DFT results

| formula | symmetry | system | functional | nearest-neighbor distance averaged over all atoms [angstrom] | height difference between the highest and lowest nuclei in the film [angstrom] | shortest nearest-neighbor distance [angstrom] |
|---|---|---|---|---|---|---|
| RaO | P63/mmc | (11-20) surface, 15.5 Å film | HSE06 hybrid DFT | 2.671 | 13.90 | 2.602 |